First-principles data

RPBE on rescaled r2SCAN geometries run on wolfram (space group Im-3m), free-standing (110) nanofilm (thickness 1.12 nm), slab of 5 atomic layers, ordered Cl adlayer (7 atoms/nm²) on the top surface (remark: not checked against measurements; the adsorbed atoms are so close that they probably repel and overlap) finished: chlorine adsorption energy ΔE_ads per adatom (referenced to ½ Cl2, negative if favorable, without zero-point correction) = -2.16 eV